With HISS, we obtain for a normal As-As bond with an extra Cl atom near the Al$_2$O$_3$/In$_{0.5}$Ga$_{0.5}$As(001) interface with As termination (1.2 Å into the In$_{0.5}$Ga$_{0.5}$As from its upper (001) interface with Al$_2$O$_3$, arsenic-terminated (interface 1)) (remark: one site in one model; one charge is only metastable; includes a wider rearrangement of the stack; the same calculation in HSE06 missed its lab check) a +2/+1 CTL relative to the In$_{0.5}$Ga$_{0.5}$As VBM of -0.10 eV.